DFT results

When the gas-phase reaction Ir(EtCp)(chd) → Ir(CH3)(chd) + cyclo[C(CH2)CHCHCHCH] (chd: 1,3-cyclohexadiene) is calculated with transition-state theory on r²SCAN-D4//PBE0-D3(BJ) with Lindemann falloff (remark: the same calculation in ωB97M-V missed its lab check on main-group rates; the saddle lies below the separated products), the log₁₀ of the unimolecular rate constant k_uni (s⁻¹) at 300 °C in 100 Pa of N2 is -14.7.
When BCl3 adsorbed on Ru(0001) precovered with 1 ML H in fcc hollows (adsorbed as the whole molecule, 0.99 per square nanometre) is calculated with rev-vdW-DF2 (remark: not checked against measurements), the adsorption energy (negative if bound) is -0.35 eV.
When Pt migration by the vacancy mechanism in TaSi2 (P6222) (on Si's site, paired with a vacancy of Si) is calculated with optB86b-vdW on r²SCAN geometries (remark: the same calculation in r2SCAN missed its lab check), the activation energy of diffusion at a fixed vacancy concentration is 0.86 eV.
When the etch step (*O)3Si(OH) + HF(g) + H2O(g) → (*O)2SiF(OH) + *OH + H2O(g) (HF breaking the Si-O back bond, with H2O as the proton's relay) on a-SiO2, surface OH number density = 4.1 per nm² (initial d(Si–O) = 1.59, 1.61, 1.64, 1.65 Å at one Si site, 1.45 nm² supercell) is calculated with r²SCAN+rVV10 (remark: one patch of a glass that a learned potential made; one site of one small amorphous model; the surface is metastable, as it has a lower form), the Si-F separation at the saddle point (bond formed in the reaction) is 1.75 Å, the O-H distance at the transition state (a bond that the reaction forms, shorter of two) is 1.02 Å, the O-H distance at the transition state (a bond that the reaction forms, longer of two) is 1.42 Å, the F-H separation at the saddle point (bond broken in the reaction) is 1.51 Å, the O-H separation at the saddle point (bond broken in the reaction) is 1.07 Å and the Si-O separation at the saddle point (bond broken in the reaction) is 1.76 Å.
When N* on clean Ta(110) (surface coverage 0.81 /nm²) is calculated with vdW-DF2, the shortest bond from adsorbate N to surface Ta is 2.06 Å.
We ran scalar-relativistic r²SCAN on the Tc–Au pair (neutral atoms, isolated) (energetically lowest electronic state obtained) and found that its energy of the HOMO with the atoms 1.5 Å apart is -4.25 eV, its energy of the HOMO with the atoms 1.6 Å apart is -4.26 eV, its energy of the HOMO with the atoms 1.8 Å apart is -3.50 eV, its energy of the HOMO with the atoms 2 Å apart is -4.06 eV and its energy of the HOMO with the atoms 2.2 Å apart is -4.34 eV.
We ran HISS on a Si dangling bond (backed by three O) with added H near the interface of SiO2 on Si(001) (model 2) (2.6 Å into the amorphous SiO2 from interface 1) (remark: one site in one model; a lower structure may be missing; the same calculation in HSE06 missed its lab check) and found that its binding energy of H relative to a free H atom (positive if bound), charge state 0 before and after binding is 4.32 eV, its binding energy E_b with respect to a free H atom (E_F at Si mid-gap, E_b > 0 if bound) is 4.32 eV and its H binding energy with respect to the isolated atom, Fermi energy at the conduction-band edge of Si (positive if binding is favourable) is 4.32 eV.
When cyclo[CCHCH(O)CHCHCH]* → cyclo[CCCH(O)CHCHCH]* + H* on Mo(321) is calculated with RPBE//rev-vdW-DF2, the E_a from the adsorbed reactant is 0.29 eV.
We ran LAK on r²SCAN geometries on a Zn atom (bonded to 4 O; 3.13 Å from the defect) at interstitial H (charge +1; as a hydroxyl; nearest metals Ga at 2.4 Å, Zn at 2.5 Å, Zn at 2.6 Å, Zn at 3.1 Å and Ga at 3.2 Å) in non-crystalline In–Ga–Zn oxide with [In]:[Ga]:[Zn] = 5:1:3 (remark: such values missed their lab check; a learned potential made the glass; includes a lasting rearrangement of the glass) and found that its ⁶⁷Zn quadrupole coupling C_Q (eQV_zz/h) is 13.6 MHz.
We ran r²SCAN on Zn at the Σ13 (320)[001] symmetric tilt grain boundary in fcc Cu (most favorable segregation site, 1 solute per 0.69 nm²) and found that its shortest Zn–Cu interatomic distance involving the solute is 2.67 Å, its Bader charge of the Zn solute is 0.29 e and its V_Vor(Zn solute) is 13.7 Å³.
We ran transition-state theory on rev-vdW-DF2//r²SCAN+rVV10 on the etch step (*Si)2(*SiF)Si• + NF3(g) → (*Si)2(*SiF)SiF + NF2(g) (the dangling bond taking F from NF3) on Si(100)-(2×1), with one F on each dimer atom (1.18 nm² cell) (remark: r2SCAN+rVV10 missed its lab check on barriers; semilocal DFT tends to lower or remove radicals' barriers) and found that its log10 of the reaction rate per free site in s⁻¹ from the gas phase at 1 Torr and 25 °C is 4.4, its log10 of the reaction rate per free site in s⁻¹ from the gas phase at 1 Torr and 250 °C is 3.8 and its log10 of the reaction rate per free site in s⁻¹ from the gas phase at 1 Torr and 600 °C is 3.7.
We ran DD-r²SCAN on P_Si–O_N in β-Si3N4 (ground-state structure at each charge state q) (remark: not checked against measurements) and found that its ε(-2/0) − E_v is 5.16 eV, its pressure coefficient of ε(0/-2) − E_V is 16 meV/GPa and its linear pressure coefficient of E_CBM − ε(0/-2) is -2 meV/GPa.